First-principles data

Calculations on a (0 1 2)-oriented surface of orthorhombic YWN2 [Pnma] with r²SCAN+rVV10 yield a workfunction of 3.77 eV.
With r²SCAN, we obtain for Ca2Rh3Si5 [C2/c] an atomic volume of 16.4 Å³/atom.
Calculations on a (1 1 4)-oriented surface of orthorhombic Tb3Ni4Si4 [Immm] (spin-paired calculation) with r²SCAN yield a workfunction of 3.92 eV.
With r²SCANh, we obtain for orthorhombic CaNb6O16 [Amm2] a computed band-gap energy of 3.13 eV.